When a freestanding (111) thin film (t = 1.12 nm) of RuAl (Pm-3m, cubic) (thickness 13 atomic layers, two Al-terminated surfaces, plus an ordered top-side O adlayer, areal density 6.5 at./nm², T = 300 K, I ∥ [1-21]) is calculated with RPBE on rescaled r2SCAN geometries (remark: not checked against measurements), the ballistic conductance per width (Fermi level shifted by -0.2 eV) is 9.73 G₀/nm, the ballistic conductance per width (Fermi level shifted by -0.1 eV) is 8.95 G₀/nm, the ballistic conductance per width (Fermi level shifted by +0.1 eV) is 6.28 G₀/nm and the ballistic conductance per width (Fermi level shifted by +0.2 eV) is 6.13 G₀/nm.
We ran DFT (r2SCAN) on a freestanding (100) thin film (t = 0.66 nm) of TaN (Fm-3m, cubic) (3-monolayer film, J ∥ [001], 300 K) (remark: not checked against measurements) and found that its ballistic conductance per width is 14.3 G₀/nm, its ballistic conductance per cross-sectional area is 1.68 ×10¹⁵ S/m², its ratio to the bulk's ballistic conductance per area is 1.13 and its ratio to the bulk's conductivity (at the same constant relaxation time) is 0.775.
When a freestanding (10-10) thin film (t = 1.68 nm) of Pd2Si (P-62m, hexagonal) (21 atomic planes, Pd termination top and bottom, bulk-truncated d_12(Pd–Si) = 0.34 Å, 300 K, I ∥ [1-210]) is calculated with DFT (r2SCAN) (remark: not checked against measurements), the ballistic conductance per width (Fermi level shifted by -0.2 eV) is 7.53 G₀/nm, the ballistic conductance per width (Fermi level shifted by -0.1 eV) is 6.05 G₀/nm, the ballistic conductance per width (Fermi level shifted by +0.1 eV) is 6.02 G₀/nm and the ballistic conductance per width (Fermi level shifted by +0.2 eV) is 6.63 G₀/nm.
When a freestanding (10-10) thin film (t = 1.2 nm) of TaSi2 (P6222, hexagonal) (atomic layers: 17, termination: Si on both faces, as-cut spacing to next Si layer: 0.66 Å, temperature: 300 K, transport direction: [1-210]) is calculated with RPBE on rescaled r2SCAN geometries (remark: not checked against measurements), the ballistic conductance per width is 4.09 G₀/nm, the ballistic conductance per cross-sectional area is 0.262 ×10¹⁵ S/m², the ratio to the bulk's ballistic conductance per area is 0.709 and the ratio to the bulk's conductivity (at the same constant relaxation time) is 0.367.
We ran PBEsol on rescaled r2SCAN geometries on a freestanding (110) thin film (t = 1.32 nm) of Os2Al3 (I4/mmm, tetragonal) (6-monolayer film, J ∥ [1-10], 300 K) (remark: not checked against measurements) and found that its ballistic conductance per width is 9.42 G₀/nm, its ballistic conductance per cross-sectional area is 0.554 ×10¹⁵ S/m², its ratio to the bulk's ballistic conductance per area is 0.957 and its ratio to the bulk's conductivity (at the same constant relaxation time) is 0.547.
When a freestanding (111) thin film (t = 0.71 nm) of Ag (Fm-3m, cubic) (thickness: 3 atomic layers, top-side adsorbate: ordered F at 6.9 atoms/nm², temperature: 300 K, transport direction: [1-21]) is calculated with PBEsol on rescaled r2SCAN geometries (remark: not checked against measurements), the ballistic conductance per width is 6.67 G₀/nm, the ballistic conductance per cross-sectional area is 0.736 ×10¹⁵ S/m², the ratio to the bulk's ballistic conductance per area is 0.831, the ratio to the bulk's conductivity (at the same constant relaxation time) is 0.649 and the ratio to the clean film's ballistic conductance (along the same crystal direction) is 0.793.
When a freestanding (001) thin film (t = 1.08 nm) of Al3Zr (I4/mmm, tetragonal) (D0_23, 7-layer slab, both surfaces Al-terminated, cut 2.14 Å above the underlying Al/Zr layer, T = 300 K, transport along [010]) is calculated with PBEsol + non-self-consistent spin-orbit coupling on rescaled r2SCAN geometries (remark: not checked against measurements), the ballistic conductance per width (Fermi level shifted by -0.2 eV) is 7.95 G₀/nm, the ballistic conductance per width (Fermi level shifted by -0.1 eV) is 8.50 G₀/nm, the ballistic conductance per width (Fermi level shifted by +0.1 eV) is 7.05 G₀/nm and the ballistic conductance per width (Fermi level shifted by +0.2 eV) is 7.25 G₀/nm.
We ran RPBE on rescaled r2SCAN geometries on a free-standing 1.17 nm thick (110) film of Nb (Im-3m) (5 atomic layers, with 6.4 N atoms/nm² adsorbed in an ordered layer on the top face, 300 K, current along [1-1-1]) (remark: not checked against measurements; functionals differ widely on its moments) and found that its ballistic conductance per width is 15.5 G₀/nm, its ballistic conductance per cross-sectional area is 1.02 ×10¹⁵ S/m², its ratio to the bulk's ballistic conductance per area is 0.553, its ratio to the bulk's conductivity (at the same constant relaxation time) is 0.348 and its ratio to the clean film's ballistic conductance (along the same crystal direction) is 0.755.
We ran DFT (r2SCAN) on a free-standing 0.68 nm thick (11-20) film of Ru (P63/mmc) (5 atomic layers, with 5 N atoms/nm² adsorbed in an ordered layer on the top face, 300 K, current along [1-100]) (remark: not checked against measurements; magnetic here, unlike the bulk, perhaps spuriously; functionals differ widely on its moments) and found that its ballistic conductance per width is 5.85 G₀/nm, its ballistic conductance per cross-sectional area is 0.669 ×10¹⁵ S/m², its ratio to the bulk's ballistic conductance per area is 0.476, its ratio to the bulk's conductivity (at the same constant relaxation time) is 0.143, its share of the ballistic conductance in the majority spin channel is 53 % and its ratio to the clean film's ballistic conductance (along the same crystal direction) is 0.964.
We ran PBEsol + non-self-consistent spin-orbit coupling on rescaled r2SCAN geometries on a freestanding (110) thin film (t = 2.27 nm) of MoSi2 (I4/mmm, tetragonal) (10-monolayer film, J ∥ [1-10], 300 K) (remark: not checked against measurements) and found that its ballistic conductance per width (Fermi level shifted by -0.2 eV) is 5.03 G₀/nm, its ballistic conductance per width (Fermi level shifted by -0.1 eV) is 4.89 G₀/nm, its ballistic conductance per width (Fermi level shifted by +0.1 eV) is 10.6 G₀/nm and its ballistic conductance per width (Fermi level shifted by +0.2 eV) is 10.3 G₀/nm.
When a freestanding (110) thin film (t = 1.86 nm) of RuSi (Pm-3m, cubic) (9-monolayer film, J ∥ [1-10], 300 K) is calculated with PBEsol + non-self-consistent spin-orbit coupling on rescaled r2SCAN geometries (remark: not checked against measurements), the ballistic conductance per width (Fermi level shifted by -0.2 eV) is 11.2 G₀/nm, the ballistic conductance per width (Fermi level shifted by -0.1 eV) is 10.8 G₀/nm, the ballistic conductance per width (Fermi level shifted by +0.1 eV) is 9.38 G₀/nm and the ballistic conductance per width (Fermi level shifted by +0.2 eV) is 8.37 G₀/nm.
We ran PBEsol on rescaled r2SCAN geometries on a freestanding (010) thin film (t = 0.62 nm) of TiSi2 (Fddd, orthorhombic) (9-atomic-layer slab, a shortest and c longest, Si termination on both sides, each cut 0.72 Å above the next Ti plane, ordered O overlayer adsorbed on the top side at a coverage of 4.9 atoms nm⁻², T = 300 K, I ∥ [10-1]) (remark: not checked against measurements; very sensitive to the Fermi level) and found that its ballistic conductance per width (Fermi level shifted by -0.2 eV) is 1.55 G₀/nm, its ballistic conductance per width (Fermi level shifted by -0.1 eV) is 1.24 G₀/nm, its ballistic conductance per width (Fermi level shifted by +0.1 eV) is 2.65 G₀/nm and its ballistic conductance per width (Fermi level shifted by +0.2 eV) is 2.98 G₀/nm.
We ran PBEsol + non-self-consistent spin-orbit coupling on rescaled r2SCAN geometries on a freestanding (100) thin film (t = 1.68 nm) of PtSi (Pnma, orthorhombic) (24 atomic planes, Si termination top and bottom, bulk-truncated d_12(Si–Pt) = 0.96 Å, 300 K, I ∥ [010]) (remark: not checked against measurements) and found that its ballistic conductance per width is 7.39 G₀/nm, its ballistic conductance per cross-sectional area is 0.341 ×10¹⁵ S/m², its ratio to the bulk's ballistic conductance per area is 0.840 and its ratio to the bulk's conductivity (at the same constant relaxation time) is 0.722.
We ran PBEsol on rescaled r2SCAN geometries on a free-standing 1.16 nm thick (111) film of TiAl (P4/mmm) (indices of the four-atom cell, 5 atomic layers, 300 K, current along [1-10]) (remark: not checked against measurements) and found that its ballistic conductance per width (Fermi level shifted by -0.2 eV) is 9.35 G₀/nm, its ballistic conductance per width (Fermi level shifted by -0.1 eV) is 9.19 G₀/nm, its ballistic conductance per width (Fermi level shifted by +0.1 eV) is 8.64 G₀/nm and its ballistic conductance per width (Fermi level shifted by +0.2 eV) is 8.13 G₀/nm.
When a freestanding (110) thin film (t = 0.49 nm) of Ni (Fm-3m, cubic) (4-monolayer film, J ∥ [1-10], 300 K) is calculated with DFT (PBEsol) (remark: not checked against measurements), the ballistic conductance per width is 10.4 G₀/nm, the ballistic conductance per cross-sectional area is 1.64 ×10¹⁵ S/m², the ratio to the bulk's ballistic conductance per area is 0.861, the ratio to the bulk's conductivity (at the same constant relaxation time) is 0.831 and the share of the ballistic conductance in the majority spin channel is 33 %.
When a free-standing 1.93 nm thick (0001) film of Al3Ir (P63/mmc) (15 atomic layers, both faces Al-terminated and cut 1.32 Å above the next Al/Ir layer, 300 K, current along [11-20]) is calculated with RPBE on rescaled r2SCAN geometries (remark: not checked against measurements), the ballistic conductance per width (Fermi level shifted by -0.2 eV) is 8.97 G₀/nm, the ballistic conductance per width (Fermi level shifted by -0.1 eV) is 8.43 G₀/nm, the ballistic conductance per width (Fermi level shifted by +0.1 eV) is 8.62 G₀/nm and the ballistic conductance per width (Fermi level shifted by +0.2 eV) is 8.37 G₀/nm.